compound; space group; theory; calculated widest gap near the Fermi level [eV]; calculated gap between filled and empty levels [eV]
lithium zinc gallium sulfide LiZn₂GaS₄; I-42m; DD-r2SCANH; 4.411; 4.411